Calculated properties

When the reaction Si-H + NH3 → Si-NH2 + H2 of one molecule with one Si-H bond in a-SiCN:H with 21 at.% H (modeled as Si46N32C26H28) (at one 1.49 Å bond picked for a low transition state, with the attacked Si bonded to 1 H and 3 C, and the leaving H to 1 Si, at the transition state) is calculated with r²SCAN+rVV10 (remark: the glass is a bond-switching model; other bonds change too; the highest of 2 saddles), the imaginary-mode wavenumber with the rest of the host held rigid is 163 cm⁻¹, the distance between the attacked Si and the leaving H is 2.11 Å, the Si–N_mol distance at the attacked Si is 1.94 Å, the separation between the incoming molecule's N and the transferred H is 1.02 Å and the distance d between the departing hydrogen and the hydrogen being transferred is 2.09 Å.
We ran r²SCAN+rVV10 on Er on Mo's site in 2H-MoS2 in P63/mmc (remark: this charge state isn't settled) and found that its Bader charge of the Er atom in charge state -1 is 1.65 e.
We ran DFT-r2SCAN on regular network O atom close to the interface of amorphous SiO2 on amorphous InGaZnO4 (0.3 Å into the amorphous SiO2 from interface 1, total charge +1, reaction: O-H → H on another O, sought towards the channel's middle) (remark: one path at one site in one model; only H's modes are counted, with one too many at the saddle; not checked against measurements) and found that its ΔE_ZPE‡ (forward, H) is -0.013 eV, its ΔZPE of the forward barrier for D is -0.009 eV, its zero-point shift of the backward barrier, protium is -0.012 eV, its zero-point energy correction to the reverse barrier for deuterium is -0.008 eV, its zero-point energy contribution to ΔE of reaction, with hydrogen is -0.001 eV and its zero-point vibrational energy (ZPVE) correction to the energy of reaction, deuterium case is -0.001 eV.
When the reaction HF(g) → F(surface) + 1/2 H2(g) on F-covered Si(100) at 16.9 F atoms/nm², starting from the clean p(2×2) buckled-dimer surface (A = 1.18 nm² per surface cell) is calculated with r²SCAN+rVV10 (remark: this method missed its lab check on metals; a rebuilt layer, which a real surface needn't reach), the mean ΔE_rxn from zero up to this coverage is -1.70 eV.
When SrTiO3 with the perovskite structure ((110) film clamped to the lattice of SrIrO3, space group Cc, pseudocubic axes a ≤ b) is calculated with DFT-PBEsol (remark: not checked against measurements; the cell is polar, so this may be a frozen ferroelectric's response; omits the quantum motion that keeps real SrTiO3 non-polar), the point-charge polarization with formal ionic charges is 17.2 μC/cm².
When gaseous GaH2(NMe2) (name: (dimethylamido)dihydridogallium) is calculated with ωB97X-D3(BJ), the zero-point energy is 2.626 eV.
When the decomposition of *N2 to 2 *N over PtSi(011) with Si termination (axis convention b < a < c) is calculated with rev-vdW-DF2 (remark: not checked against measurements; the surface itself rearranges), the ΔE of reaction with adsorbates at infinite separation is 1.52 eV.
When cyclo[CH(SiI3)CHCHCHCH] on Si-terminated IrSi(011) (axes b < a < c) is calculated with rev-vdW-DF2, the vibrational zero-point energy change accompanying adsorption is 0.03 eV, the net Bader charge of the adsorbate is -1.16 e, the ΔWF on adsorption, 1.57 nm² per adsorbate is -0.01 eV and the ω_max of the adsorbate (harmonic) is 3105 cm⁻¹.
When V_Ga in beta-gallium oxide in C2/m (4-fold O-coordinated Ga site, mean distance 1.84 Å, total magnetic moment 2 μB for q = -1 and 1 μB for q = -2, metastable configuration for q = -1) is calculated with DFT-r2SCAN (remark: one charge is never the lowest (negative U); such values missed their lab check), the effective phonon frequency ħΩ for charge state -1 in the -1/-2 configuration coordinate diagram is 30 meV, the lattice relaxation energy in charge state -2, starting from the relaxed structure of charge state -1 is 0.94 eV, the Huang–Rhys factor on the q = -2 potential energy surface, starting from the q = -1 structure is 20, the effective phonon frequency ħΩ for charge state -2 in the -1/-2 configuration coordinate diagram is 40 meV and the PL FWHM (0 K, electron capture, initial charge -1) is 0.48 eV.
When Ta3N5 in Cmcm is calculated with rev-vdW-DF2 (remark: not checked against measurements), the harmonic formation free energy at 200 °C relative to solid Ta and gaseous N2 at 1 bar is -0.890 eV atom⁻¹, the harmonic formation free energy at 300 °C relative to solid Ta and gaseous N2 at 1 bar is -0.833 eV atom⁻¹ and the harmonic formation free energy at 400 °C relative to solid Ta and gaseous N2 at 1 bar is -0.777 eV atom⁻¹.
We ran r²SCAN+rVV10 on one In atom on a freestanding ML h-BN membrane with a double-vacancy (DV) defect (at the relaxed adatom position) and found that its QTAIM charge of In is 0.96 e, its m_Hirshfeld(In) is 0.61 μ_B, its net magnetic moment (spin) is 1 μ_B and its minimum In–N distance is 2.08 Å.
We ran CCSD(T)//ωB97X-D3(BJ) on the gas-phase dissociative electron attachment e⁻ + SbOBr3 → SbBr3⁻ + O (remark: not checked against measurements) and found that its thermochemical threshold E_th(0 K) is 0.54 eV.
When WCl6 on hydroxylated monoclinic ZrO2(-111) with 4.5 bridging OH per nm² (coverage 0.75 per nm², reacted: split into WCl5 (on O and Zr) and Cl (on Zr), 1 W-Cl bond opened) is calculated with rev-vdW-DF2//r²SCAN+rVV10 (remark: not checked against measurements; other products may be lower), the reactive adsorption energy relative to the gas-phase molecule (negative = exothermic) is -3.02 eV.
We ran transition-state theory on RPBE//r²SCAN+rVV10 on the reaction O-H* + O-AlMe(OiPr)* → (O)2Al(OiPr)* + CH4 (later ligand exchange; following O-H* + AlMe2(OiPr) → O-AlMe(OiPr)* + CH4; the grafted Al is bonded to one O and one OH of the surface) on α-Al2O3(0001), hydroxylated, 15.3 bridging OH groups/nm² (lateral cell area of 1.37 nm²) (remark: r2SCAN+rVV10 missed its lab check on barriers) and found that its log10(k/s⁻¹) at 100 °C is 0.7, its log10(k/s⁻¹) at 200 °C is 3.3, its log10(k/s⁻¹) at 300 °C is 5.0 and its log10(k/s⁻¹) at 400 °C is 6.2.
We ran r²SCAN+rVV10 on an isolated AlN(0001) slab of 3 cation planes built from the P6_3mc wurtzite phase (bare, faces named by its polarization as cut) (remark: not checked against measurements; the film left that phase as it relaxed, and what it became depends on the search) and found that its surface excess energy per unit area relative to the parent crystal, averaged over both sides is 2.052 J/m², its relative energy (bulk P63mc wurtzite taken as zero) is 711.3 meV per cation and its vacuum level on the side the polarization points toward minus that on the opposite side is 0.00 eV.
When the gas-phase reaction LiEt → Li + Et is calculated with a collision-limit estimate on PBE0-D3(BJ) (remark: not checked against measurements), the maximum possible log10 k∞ at 200 °C, k∞ in s⁻¹ is 0.4, the maximum possible log10 k∞ at 300 °C, k∞ in s⁻¹ is 3.2 and the maximum possible log10 k∞ at 400 °C, k∞ in s⁻¹ is 5.1.
We ran DFT-HSE06 on interstitial H in 3C-SiC in F-43m (3C polytype, charge 0, spin 1/2, about Cs symmetry, nucleus: C with 4 Si at 1.89 Å, 6.11 Å from the atom with the most spin, mean of 3 alike) (remark: this charge is never the stable one; the cell is far too small for this state) and found that its ¹³C Fermi contact term a is 12.5 MHz, its dipolar ¹³C hyperfine coupling constant T (A∥ = a_iso + 2T) is 0.02 MHz, its integrated spin magnetization in the atom's Voronoi volume is 0.002 electrons and its l = 0 projected spin population in the atom's PAW sphere is 0.002 electrons.
We ran RPBE//rev-vdW-DF2 on the reaction SiH4* → SiH3* + H* on Ni-terminated δ-Ni2Si(100) (axes b < a < c) precovered with 1.9 (EtCp) per nm² (lateral cell area: 1.57 nm²) (remark: the clean surface's cell may differ in width; the top lies below the separated reactants or products) and found that its coverage-induced shift of the transition-state energy from its clean-surface value, both relative to the gas phase is 0.60 eV.
We ran LAK + Boltzmann transport with a constant mean free path on calcium disilicide in I41/amd (structure optimized with r2SCAN) (remark: not checked against measurements) and found that its three-axis-averaged transverse orbital Δρ/ρ(0) at Bℓ = 100 T nm (ℓ the mean free path) is 2.2 %, its three-axis-averaged transverse orbital Δρ/ρ(0) at Bℓ = 1000 T nm (ℓ the mean free path) is 45 %, its three-axis-averaged longitudinal orbital magnetoresistance at Bλ = 100 T·nm is 0.89 % and its three-axis-averaged longitudinal orbital magnetoresistance at Bλ = 1000 T·nm is 17 %.
Experimentally, Al3Ta (phase not stated) has a work function of 3 eV (1500 K, approximate). When the (213) facet of tantalum trialuminide in I4/mmm (outer planes as cut: Ta/Al/Al/Al at depths of 0.0/0.4/0.7/1.1 Å, axes: 3.8 × 3.8 × 8.6 Å) is calculated with RPBE//rev-vdW-DF2 (remark: not checked against measurements), the work function φ is 3.8 eV.
When Nb7B6C3 in Cmmm (r2SCAN structure, axes a < c < b) is calculated with PBEsol + Boltzmann transport with a constant mean free path (remark: the same calculation in r2SCAN missed its lab check; so anisotropic that a polycrystal's value can lie far from the mean), the apparent carrier conc. n_Hall at 295 K (from magnitude of avg. R_H) is 1.38 ×10²² cm⁻³ and the ratio of Hall mobility to mean free path (in nm) at 295 K is 1.95 cm²/Vs.
When the model's only O atom bonded to two Zn and one Al in the amorphous Al2O3 in a stack of amorphous Al2O3/amorphous InGaZn4O7 heterostructure is calculated with PBEsol on HSE06 geometries (remark: atoms' shifts narrowly missed their lab check; one small model of the interface; includes this model's interface dipole), the O 1s ΔBE (initial state) vs. the a-InGaZn4O7 interior average is -1.29 eV.
When the Na + S system (two neutral atoms in free space) (energies in the center-of-mass system, collision at zero impact parameter, lowest state found) is calculated with scalar-relativistic CCSD(T) (remark: not checked against measurements), the closest-approach distance at 1000 eV is 0.3728 Å and the closest-approach distance at 3000 eV is 0.2286 Å.
We ran rev-vdW-DF2 on the H-transfer step from adsorbed CH3N(C)CH2C(CH2)O to the Ni(111) surface, CH3N(C)CH2C(CH2)O* → CH3N(C)CH2C(CH)O* + H* and found that its breaking C-H bond distance at the TS is 1.77 Å, its imaginary frequency of the transition state (magnitude, rigid slab) is 779 cm⁻¹, its net atomic Bader charges summed over the adsorbate in the transition state is -0.90 e and its zero-point energy correction to the forward activation energy is -0.15 eV.
We ran r²SCAN-D4//ωB97X-D3(BJ) on gaseous SiHClBrI (name: bromochloroiodosilane) (remark: not checked against measurements) and found that its EA_adiab is 1.29 eV and its vertical detachment energy of the anion is 2.70 eV.
We ran DFT-r2SCAN on an O atom (bonded to 4 In; 3.25 Å from the defect) at an O vacancy holding one H (charge +1; as H on metal; the missing O was bonded to 2 In, 1 Ga and 1 Zn; nearest metals In at 2.1 Å, Zn at 2.2 Å, In at 2.2 Å, Ga at 2.4 Å and In at 3.6 Å) in non-crystalline In–Ga–Zn oxide with [In]:[Ga]:[Zn] = 10:1:1 (remark: such values missed their lab check; a learned potential made the glass) and found that its ¹⁷O QCC (C_Q) is -3.03 MHz and its quadrupole asymmetry parameter η is 0.34.
We ran DFT (LDA) on polar orthorhombic (Pca21) ZrO2 with Ga on 6.25% of the cation sites and compensating vacancies on 1.56% of the O sites ((111) film at 0% biaxial strain, one quasi-random Zr30Ga2O63 cell) (remark: not checked against measurements) and found that its mean static dielectric constant at fixed strain is 28.2, its film k value (static, out-of-plane, fixed strain) is 29.8, its tr(ε_∞)/3 is 5.42, its ε_aa(0) at fixed strain, a being the long axis is 21.4, its low-frequency dielectric constant along [010], clamped cell is 27.5 and its static relative permittivity ε_r along the polar c-axis at constant strain is 35.6.
When the sublimation 1/2 Al2(C6H14NO)2(Me)4(s) → AlC8H20NO(g) (C6H14NO has SMILES CNCC(C)(C)C[O-]) (P21/c molecular crystal with 2 formula units in the primitive unit cell) is calculated with PBE0-D4//rev-vdW-DF2 (remark: the same calculation in rev-vdW-DF2 missed its lab check on differences between like compounds), the electronic energy change on sublimation (no vibrational terms) is 121.2 kJ/mol and the sublimation enthalpy at 298 K from the static energy with a −2RT correction is 116.3 kJ/mol.
When gaseous CH2CHCCH (10 Pa in 100 Pa of N2) is calculated with unimolecular rate theory on PBE0-D3(BJ) (remark: the same calculation in ωB97M-V missed its lab check on main-group rates; faster routes may be missing), the log10 of an upper bound on the summed rates of all one-step unimolecular decomposition channels in s⁻¹ at 100 °C is -37.9, the log10 of an upper bound on the summed rates of all one-step unimolecular decomposition channels in s⁻¹ at 200 °C is -26.3, the log10 of an upper bound on the summed rates of all one-step unimolecular decomposition channels in s⁻¹ at 300 °C is -18.7 and the log10 of an upper bound on the summed rates of all one-step unimolecular decomposition channels in s⁻¹ at 400 °C is -13.4.
We ran DFT-PBEsol on P_O in magnesium oxide (zero net charge, N↑ − N↓ = 1) and found that its P–Mg distance to the 6 nearest Mg neighbors is 2.29 Å.
We ran transition-state theory on optB88-vdW//r²SCAN+rVV10 on HfCl4 adsorbed on a full inhibitor layer of acetylacetone (enol) (bound by Hacac + NH2* → C5H7O2* + NH3; 3.4 per nm²) on amorphous Si3N4 surface with 4.3 NH2 nm⁻² and 4.3 NH nm⁻² (1.16 nm² supercell, gas pressure 10 Pa) (remark: not checked against measurements; one patch of a glass that a learned potential made; the slab has a lower form; with estimated vibrations) and found that its log10 of the equilibrium fractional coverage of the molecular (non-dissociated) precursor state at 250 °C, ignoring its reactions is -0.9.
When B20 CoSi in P213 (r2SCAN structure) is calculated with DFT-HSE06 (remark: its Fermi surface is small, so slight doping could change this greatly), the product of bulk resistivity and electron mean free path, ρ₀λ, for constant mean free path is 323 ×10⁻¹⁶ Ω m².